Calculated properties

r²SCAN predicts that BaZrN2 (I-42d) has a mean electronic relative permittivity of 6.223, a long-wavelength refractive index (mean over directions) of 2.495 and a birefringence (extraordinary less ordinary index) of -0.126.
r²SCAN gives Pb₂SeTe (R-3m) (remark: doubtful) a mean electronic relative permittivity of 19.72 and a long-wavelength refractive index (mean over directions) of 4.441.
r²SCAN gives Rb₂K₃NaO₂Te (Pmm2) (remark: doubtful) a mean electronic relative permittivity of 3.320 and a long-wavelength refractive index (mean over directions) of 1.822.
EV93 predicts that RbYSTe (R3m) has a mean electronic relative permittivity of 5.403, a long-wavelength refractive index (mean over directions) of 2.324 and a birefringence (extraordinary less ordinary index) of -0.366.
PBEsol predicts that Ba2ZnO2Br2 (C2/m) has a mean electronic relative permittivity of 3.919 and a long-wavelength refractive index (mean over directions) of 1.980.
PBEsol gives Mg₂Cd₃Te₅ (I-4m2) (remark: doubtful) a mean electronic relative permittivity of 7.303 and a long-wavelength refractive index (mean over directions) of 2.702.
r²SCAN predicts that Ba₆MgZnO₈ (R32) has a mean electronic relative permittivity of 3.912, a long-wavelength refractive index (mean over directions) of 1.978 and a birefringence (extraordinary less ordinary index) of 0.010.
PBEsol gives Ba₂CaGeTe₄ (P2/m) a mean electronic relative permittivity of 9.210 and a long-wavelength refractive index (mean over directions) of 3.035.
PBEsol gives BaScSe₂F (P4/mmm) (remark: doubtful) a mean electronic relative permittivity of 7.202, a mean lattice thermal conductivity at 300 K of 4.891 W/(m K), a lattice thermal conductivity across the c axis at 300 K of 3.665 W/(m K), a lattice thermal conductivity along the c axis at 300 K of 7.344 W/(m K), a mean lattice thermal conductivity at 300 K with a single isotope of each element of 4.938 W/(m K) and a long-wavelength refractive index (mean over directions) of 2.684.
r²SCAN gives BaCa2SiO5 (P-42m) a mean electronic relative permittivity of 3.227, a long-wavelength refractive index (mean over directions) of 1.796 and a birefringence (extraordinary less ordinary index) of 0.003.
GAM predicts that CaMgTl₂BrCl₅ (P1) (at 4 GPa) has a mean electronic relative permittivity of 3.796 and a long-wavelength refractive index (mean over directions) of 1.948.
AK13 gives cubic perovskite CsMgCl₃ a mean electronic relative permittivity of 2.513, a long-wavelength refractive index (mean over directions) of 1.585 and a birefringence (extraordinary less ordinary index) of 0.000.
r²SCAN predicts that Sc₃In₃AlGaN₈ (P2/m) has a mean electronic relative permittivity of 8.068 and a long-wavelength refractive index (mean over directions) of 2.841.
LDA predicts that Na₂SiN₂ (C2/m) (on the lattice of Na2CN2) has a mean electronic relative permittivity of 4.911 and a long-wavelength refractive index (mean over directions) of 2.216.
PBEsol predicts that Sc₂Se₂Te (Immm) (remark: doubtful) has a mean electronic relative permittivity of 12.27 and a long-wavelength refractive index (mean over directions) of 3.503.
EV93 gives PbSi5C6 (Pmm2) (remark: doubtful) a mean electronic relative permittivity of 7.995 and a long-wavelength refractive index (mean over directions) of 2.828.